Crystal & System & Method & Remark & ⟨q$_{Bader}$⟩ of cations in cation layer 1 (surface layer = 1, average of both faces) [e] & ⟨q$_{Bader}$⟩ of cations in cation layer 2 (surface layer = 1, average of both faces) [e] \\
\hline
anatase TiO$_{2}$ (101) (bulk I41/amd, free-standing slab, 4 cation layers) & 2×1 supercell (39 Å²), on top and bottom faces alike 1 sets each of 3 O replaced by 2 N & r²SCAN+rVV10 & not checked against measurements & 2.18 & 2.34 \\